## K$_3$InCr$_2$Cl$_9$ in No. 164
r²SCAN+U+rVV10 results
cell volume per atom: 26 Å³ per atom

## CaYInBr$_6$ in No. 163
r²SCAN+rVV10 results
cell volume per atom: 35 Å³ per atom

## Zr$_8$Pd$_3$Cu in No. 123
r²SCAN results
cell volume per atom: 20 Å³ per atom

## Pd$_7$In$_5$ in No. 12
r²SCAN results
cell volume per atom: 18 Å³ per atom

## C7H15NO3 in P21
r²SCAN+rVV10 results
cell volume per atom: 8 Å³ per atom

## Ti$_2$V$_3$Al$_2$ in No. 12
r²SCAN results
cell volume per atom: 15 Å³ per atom

## Zn$_2$Pt$_3$O$_8$ in No. 12
r²SCAN results
cell volume per atom: 12 Å³ per atom

## Cs3Ag2CdCl9 in P-3m1
r²SCAN+rVV10 results
cell volume per atom: 27 Å³ per atom